Simulation summary

Crystal & Symmetry & Case & Method & out-of-plane strain ε$_⊥$ for the (0001) orientation [%] \\
\hline
Zr2CSn MAX phase & P63/mmc & +1.5% biaxial strain in the (0001) plane & DFT (r2SCAN) & -0.964 \\
Sn$_2$GeSe$_3$ & P$\bar{3}$m1, trigonal & -1.5% biaxial strain in the (0001) plane & DFT-PBE & 1.392 \\
NbSSe & R3m, rhombohedral & +0.8% biaxial strain in the (0001) plane & PBE+D3(BJ) & -0.234 \\
Mo$_3$WS$_5$Se$_3$ & P3m1, trigonal & -1.6% biaxial strain in the (0001) plane & PBE+D3(BJ) & 0.576 \\
In$_2$Al$_4$N$_5$P & P3m1, trigonal & +0.5% biaxial strain in the (0001) plane & DFT-PBEsol & -0.330 \\
CrVSe$_2$Te$_2$ & P$\bar{6}$m2, hexagonal & -3% biaxial strain in the (0001) plane & rev-vdW-DF2 & 2.494 \\
rhombohedral BaTiO$_3$ & R3m, rhombohedral & -1% biaxial strain in the (0001) plane & DFT-PBEsol & 0.351 \\
Ga$_4$TeSe$_2$S & R3m, rhombohedral & -2.4% biaxial strain in the (0001) plane & PBE+D3(BJ) & 1.564 \\